formula  space group  theory  remark  result
ordered Mg0.5Zn0.5Sr  P4/mmm, no. 123  PBEsol  -  resistivity ρ at 300 K 30.2 μΩ-cm
MgAl2Te4  I422, no. 97  PET-OMAD-S (machine-learned potential)  without LO-TO splitting  top zone-centre optical mode 333 1/cm